{"formula": "BaAg2Au9", "sg": "R-3m", "xc": "r²SCAN", "interband ε2 (3 eV)": 8.4, "interband ε2 (5 eV)": 4.6}
{"formula": "Mg2AgAu2", "sg": "C2/m", "xc": "r²SCAN", "permittivity at 633 nm (ε1)": -14, "permittivity at 633 nm (ε2)": 14}
{"formula": "La₂PdPt₃Si₄", "sg": "#115", "xc": "r²SCAN", "bulk modulus [GPa]": 148}
{"formula": "Ba₃Sr₃Ca₈", "sg": "#12", "xc": "r²SCAN", "remark": "metallic, and in good metals electrons carry most of the heat", "bulk over shear modulus": 1.83, "longitudinal sound speed [km/s]": 3.13, "transverse sound speed [km/s]": 1.76, "mean sound speed [km/s]": 1.96, "Debye temperature [K]": 157, "minimum lattice thermal conductivity [W/(m K)]": 0.27}
{"formula": "Sc₄Al₃", "sg": "#191", "xc": "r²SCAN", "field gradient Vzz (Al) [×10²¹ V/m²]": 1.37, "field gradient's asymmetry (Al)": 0.03, "quadrupole coupling size (Al) [MHz]": 4.85, "highest NQR line (Al) [MHz]": 1.46}
{"formula": "LaScIn₂", "sg": "#123", "xc": "r²SCAN", "remark": "metallic, and in good metals electrons carry most of the heat", "bulk over shear modulus": 2.41, "longitudinal sound speed [km/s]": 3.74, "transverse sound speed [km/s]": 1.93, "mean sound speed [km/s]": 2.16, "Debye temperature [K]": 216, "minimum lattice thermal conductivity [W/(m K)]": 0.48}
{"formula": "Zr2N2S", "sg": "P63/mmc", "xc": "r²SCAN", "quadrupole coupling size (N) [MHz]": 0.250, "highest NQR line (N) [MHz]": 0.188, "field gradient Vzz (S) [×10²¹ V/m²]": 1.81, "field gradient's asymmetry (S)": 0.00, "quadrupole coupling size (S) [MHz]": 3.04, "highest NQR line (S) [MHz]": 1.52}
{"formula": "C₉H₁₀ClNO₃S", "sg": "#2", "xc": "r²SCAN+rVV10 shifted to the HSE06 gap", "onset of direct absorption at 1 per μm [eV]": 4.96, "calculated onset above band gap [eV]": 0.25, "onset of direct absorption at 10 per μm [eV]": 5.04, "direct absorption at 589 nm [per μm]": 0.00, "efficiency of an ideal solar cell 0.5 μm thick by direct absorption [%]": 0.0}